Q: What does r2SCAN give for an O atom (bonded to 2 In and 1 Ga; to 2 In, 1 Ga and 1 Zn without the defect; 3.67 Å from the defect) at an O vacancy (charge +2; the missing O was bonded to 2 Ga and 1 Zn; nearest metals Ga at 1.9 Å, Zn at 1.9 Å, Ga at 2.0 Å, Zn at 3.2 Å and Zn at 3.3 Å) in amorphous InGaZnO4 (cooled at 3 K/ps) (remark: not checked against measurements; a learned potential made the glass; without the cell's charged background, about 0.2 eV higher per unit of positive charge; with the core hole its sign may differ)?
A: The initial-state O 1s binding-energy shift (relative to its element's mean in the defect-free film) is -0.36 eV and the initial-state O 1s binding-energy shift (relative to the same atom without the defect) is -0.22 eV.